First-principles data

Within MACE-MPA-0 (machine-learned potential), orthorhombic MgGeZn2O4 (Ima2, No. 46) is found to have a lowest q = 0 optical phonon frequency ν_opt (minus sign if imaginary) of -227.3 cm^-1.